| Crystal | Symmetry | Functional | Result |
|---|---|---|---|
| tetragonal YCuS2 | P-42_1m | r²SCAN | electric field gradient (EFG) Vzz at sulfur nuclei 5.46 ×10²¹ V/m²; asymmetry parameter of the electric field gradient at S 0.54; absolute value of eQV_zz/h at the sulfur nucleus 9.17 MHz; highest nuclear quadrupole resonance frequency of sulfur 4.80 MHz |
| tetragonal Ca2MgZn7 | P-4m2 | r²SCAN | electric field gradient (EFG) Vzz at calcium nuclei 1.21 ×10²¹ V/m²; asymmetry parameter of the electric field gradient at Ca 0.42; absolute value of eQV_zz/h at the calcium nucleus 1.19 MHz; highest nuclear quadrupole resonance frequency of calcium 0.251 MHz; electric field gradient (EFG) Vzz at magnesium nuclei -0.60 ×10²¹ V/m²; asymmetry parameter of the electric field gradient at Mg 0.00 |
| trigonal NaTlCaCl6 | P-31c | r2SCAN+rVV10 | electric field gradient (EFG) Vzz at calcium nuclei 0.66 ×10²¹ V/m²; asymmetry parameter of the electric field gradient at Ca 0.00; absolute value of eQV_zz/h at the calcium nucleus 0.650 MHz; highest nuclear quadrupole resonance frequency of calcium 0.139 MHz; electric field gradient (EFG) Vzz at chlorine nuclei 12.6 ×10²¹ V/m²; asymmetry parameter of the electric field gradient at Cl 0.51 |
| orthorhombic Pd3CuGa2 | Ibam | r²SCAN | electric field gradient (EFG) Vzz at copper nuclei -3.11 ×10²¹ V/m²; asymmetry parameter of the electric field gradient at Cu 0.19; absolute value of eQV_zz/h at the copper nucleus 16.5 MHz; highest nuclear quadrupole resonance frequency of copper 8.32 MHz; electric field gradient (EFG) Vzz at gallium nuclei -5.15 ×10²¹ V/m²; asymmetry parameter of the electric field gradient at Ga 0.08 |